Mo₂SeTe₃ (P3m1, No. 156); HSE06@PBE; calculated band gap 1.0 eV